crystal & symmetry & theory & J$_{peak}$ (forward tunnelling) [log₁₀ of A/cm²] & zero-bias specific tunnel resistance [log₁₀ of Ω cm²] & tunnelling current at a reverse bias of 0.3 V [log₁₀ of A/cm²] \\
\hline
As$_{4}$BeSn$_{2}$Zn & I-4 & Kwant, on bands from HSE06 with spin-orbit coupling & 3.7 & -5.2 & 5.3 \\